First-principles data

Pd5Te4 [Pmm2]; r²SCAN; theoretical band-gap energy 0.00 eV
KNiOF2 [P42/mmc]; r²SCAN; theoretical band-gap energy 0.00 eV
ZnGa4As4S [Cm]; HSE06; theoretical band-gap energy 1.60 eV
Sc2SnS5 [C2/m]; HSE06; theoretical band-gap energy 1.98 eV
Sc2SbS [Pnma]; r²SCAN; theoretical band-gap energy 0.00 eV
K6NaCaSc(CN2)6 [P2/m]; HSE06; theoretical band-gap energy 4.53 eV
InAl3As4 [P-43m]; HSE06; theoretical band-gap energy 2.18 eV
MgZn4S5 [P3m1]; HSE06; theoretical band-gap energy 3.45 eV
La2ZrS5 [Pnma]; HSE06; theoretical band-gap energy 1.86 eV
CdGeTe2 [R3m]; HSE06; theoretical band-gap energy 0.16 eV
RbBaAsSe4 [Pnma]; HSE06; theoretical band-gap energy 1.90 eV
MgAl3ON3 [Pmn21]; HSE06; theoretical band-gap energy 4.56 eV